{"formula": "monoclinic C9H16N2O4S", "sg": "P21", "xc": "r²SCAN+rVV10", "2p orbital population per C atom (occupied states)": 2.8, "DOS-weighted average of E − E_VBM over occupied C 2p states [eV]": -4.81, "1s orbital population per H atom (occupied states)": 0.7, "DOS-weighted average of E − E_VBM over occupied H 1s states [eV]": -5.29, "2p orbital population per O atom (occupied states)": 4.7, "DOS-weighted average of E − E_VBM over occupied O 2p states [eV]": -2.77}
{"formula": "C2H8Cl2N4O2Zn", "sg": "P-1", "xc": "r²SCAN+rVV10", "m_e* (15° from [1−1−1]) [m_e]": 0.60, "electron m* at 24° relative to the a axis [m_e]": 0.66, "m_e* at 26° from b [m_e]": 0.80}
{"formula": "trigonal Zn4MnO5", "sg": "P3m1", "xc": "DFT-HSE06", "computed VBM–CBM gap [eV]": 1.45}
{"formula": "La5Ru3Ge2", "sg": "I213", "xc": "DFT-r2SCAN", "minimum Ru–Ge interatomic distance [Å]": 2.61, "minimum La–Ru interatomic distance [Å]": 2.77}
{"formula": "Sr4PdIn", "sg": "C2/c", "xc": "DFT-r2SCAN", "resistivity × MFP, worst axis [×10⁻¹⁶ Ω m²]": 45.4, "transport spin polarization P_t [%]": 0.0}
{"formula": "trigonal AgPtIrO6", "sg": "P-31c", "xc": "DFT-r2SCAN", "bulk modulus K [GPa]": 103}
{"formula": "ZnPuCl6", "sg": "P-31m", "xc": "r²SCAN+rVV10", "volume [Å³/atom]": 27.0}
{"formula": "monoclinic MnPdO4", "sg": "P21/c", "xc": "DFT-HSE06", "computed direct gap E_g^dir [eV]": 1.52}
{"formula": "monoclinic BaWS4", "sg": "P21/c", "xc": "r²SCAN+rVV10 shifted to the HSE06 gap", "computed energy difference ΔE (absorption onset minus band gap) [eV]": 0.01, "lowest photon energy with direct absorption coefficient α_dir ≥ 10 μm⁻¹ [eV]": 2.79, "direct absorption coefficient at 589 nm [per μm]": 0.00, "photovoltaic efficiency limit of a 0.5 μm film from direct optical transitions [%]": 11.0}
{"formula": "triclinic C2H14CuF8N2O4V2", "sg": "P-1", "xc": "r²SCAN+U+rVV10", "2p orbital population per N atom (occupied states)": 3.9, "DOS-weighted average of E − E_VBM over occupied N 2p states [eV]": -8.24, "1s orbital population per H atom (occupied states)": 0.5, "DOS-weighted average of E − E_VBM over occupied H 1s states [eV]": -7.50, "3d orbital population per Cu atom (occupied states)": 9.2, "DOS-weighted average of E − E_VBM over occupied Cu 3d states [eV]": -2.49}
{"formula": "monoclinic Zr2CoGa3", "sg": "Cm", "xc": "DFT-r2SCAN", "computed VBM–CBM gap [eV]": 0.00}
{"formula": "NaCr(CO3)(PO4)", "sg": "P21", "xc": "r²SCAN+U", "spontaneous magnetization [T]": 0.17}